compound; case; method; remark; E(host + dissolved gas) − E(host) − E(free gas) [eV]
AlN (amorphous); one Kr atom, at one cell's lowest site, centred 2.5 Å from the nearest atom of the undisturbed glass, closest contact Kr to Al 2.61 Å; r²SCAN on r²SCAN+rVV10 geometries; "not checked against measurements; a learned potential made the glass"; 2.87